{"formula": "Co3PdGe2Si2", "sg": "No. 6", "xc": "PBEsol", "formation energy from the elements [eV/atom]": -0.46}
{"formula": "MoNb2GeSi5", "sg": "No. 8", "xc": "PBEsol", "formation energy from the elements [eV/atom]": -0.52}
{"formula": "Pb2HfSnO6", "sg": "P4/mmm", "xc": "r2SCAN+rVV10", "remark": "doubtful: it includes the strain energy of another functional's geometry", "formation energy from the elements [eV/atom]": -2.32}
{"formula": "PbSiS4", "sg": "P-4m2", "xc": "r2SCAN+rVV10", "formation energy from the elements [eV/atom]": -0.35}
{"formula": "AlTaTiC", "sg": "No. 187", "xc": "r2SCAN", "formation energy from the elements [eV/atom]": -0.73}
{"formula": "TlSe-type InKS2", "sg": "No. 140", "xc": "WC", "formation energy from the elements [eV/atom]": -1.02}
{"formula": "Zr2Ba2Se3Te3", "sg": "No. 38", "xc": "PBE", "formation energy from the elements [eV/atom]": -1.45}
{"formula": "AgPdPtCo", "sg": "No. 47", "xc": "LDA", "remark": "doubtful: it includes the strain energy of another functional's geometry", "formation energy from the elements [eV/atom]": 0.22}
{"formula": "Ba2CoS2Br2", "sg": "I4/mmm", "case": "spins ferromagnetic", "xc": "revPBE", "formation energy from the elements [eV/atom]": -1.48}
{"formula": "In3Ta2", "sg": "No. 83", "xc": "PBEsol", "formation energy from the elements [eV/atom]": 0.23}
{"formula": "ReMoS2Te2", "sg": "No. 187", "xc": "rev-vdW-DF2", "formation energy from the elements [eV/atom]": -0.29}
{"formula": "VPbLa3O8", "sg": "No. 63", "xc": "PBE+U", "formation energy from the elements [eV/atom]": -3.23}
{"formula": "ordered Cd0.8Hg0.2S", "sg": "No. 156", "case": "P3m1 atomic arrangement with 20% mixed pairs", "xc": "PBEsol", "formation energy from the elements [eV/atom]": -0.53}
{"formula": "TaLi2OF5", "sg": "No. 144", "xc": "LDA", "remark": "doubtful: it includes the strain energy of another functional's geometry", "formation energy from the elements [eV/atom]": -3.27}
{"formula": "WPI", "sg": "No. 187", "xc": "rev-vdW-DF2", "formation energy from the elements [eV/atom]": 0.22}
{"formula": "ordered AlTe0.5Se0.5", "sg": "No. 156", "xc": "r2SCAN+D3(BJ)", "formation energy from the elements [eV/atom]": -0.59}
{"formula": "ordered AlAs0.5Sb0.5", "sg": "No. 156", "xc": "PBE+D3", "formation energy from the elements [eV/atom]": -0.29}
{"formula": "NiPdPtFe3", "sg": "No. 25", "xc": "PBEsol", "remark": "doubtful: it includes the strain energy of another functional's geometry", "formation energy from the elements [eV/atom]": -0.07}
{"formula": "Ti3LiS6", "sg": "No. 164", "xc": "RPBE", "remark": "doubtful: it includes the strain energy of another functional's geometry", "formation energy from the elements [eV/atom]": -1.23}
{"formula": "Ti2ZrVSi8", "sg": "No. 38", "xc": "LDA", "remark": "doubtful: it includes the strain energy of another functional's geometry", "formation energy from the elements [eV/atom]": -0.60}
{"formula": "Cd3HgS3Se", "sg": "Pm", "xc": "PBE", "remark": "doubtful: it includes the strain energy of another functional's geometry", "formation energy from the elements [eV/atom]": -0.53}
{"formula": "GaIn3Te2Se2", "sg": "No. 156", "xc": "r2SCAN+rVV10", "formation energy from the elements [eV/atom]": -0.49}
{"formula": "Al3P2As", "sg": "P3m1", "xc": "PBEsol", "formation energy from the elements [eV/atom]": -0.52}
{"formula": "MgCdPb2O4", "sg": "P4mm", "xc": "rev-vdW-DF2", "formation energy from the elements [eV/atom]": -1.40}
{"formula": "Al2Ti4CN", "sg": "No. 164", "xc": "rev-vdW-DF2", "remark": "doubtful: it includes the strain energy of another functional's geometry", "formation energy from the elements [eV/atom]": -1.02}
{"formula": "Cr7Ta6", "sg": "No. 166", "xc": "MACE-MPA-0 (machine-learned potential)", "formation energy from the elements [eV/atom]": -0.07}
{"formula": "Pd2Co3", "sg": "No. 139", "case": "FM ordering", "xc": "SCAN", "remark": "doubtful: it includes the strain energy of another functional's geometry", "formation energy from the elements [eV/atom]": 0.00}
{"formula": "In2Sb2SeTe5", "sg": "No. 6", "xc": "LDA", "remark": "doubtful: it includes the strain energy of another functional's geometry", "formation energy from the elements [eV/atom]": -0.23}
{"formula": "YFe2Si2", "sg": "I4/mmm", "xc": "BLYP", "remark": "doubtful: it includes the strain energy of another functional's geometry", "formation energy from the elements [eV/atom]": -0.48}
{"formula": "In5P2AsSb2", "sg": "No. 8", "xc": "r2SCAN+D3(BJ)", "remark": "doubtful: it includes the strain energy of another functional's geometry", "formation energy from the elements [eV/atom]": -0.27}
{"formula": "AlB3N4", "sg": "No. 25", "xc": "PBE+D3(BJ)", "formation energy from the elements [eV/atom]": -0.85}
{"formula": "SnNiAg2", "sg": "No. 216", "xc": "MACE-MPA-0 (machine-learned potential)", "formation energy from the elements [eV/atom]": 0.05}